First-principles data

the reaction Ti(HN(CH3)2)N* → TiN* + HN(CH3)2* on N/Ti-terminated TiN(100) was studied in rev-vdW-DF2, where its Ti-N distance in the transition state (breaking bond) equals 2.67 Å, its magnitude of the transition state's imaginary frequency (rigid slab) equals 158 cm-1, its net Bader charge on the adsorbate in the transition state equals -0.11 e and its zero-point correction to the forward barrier equals -0.02 eV.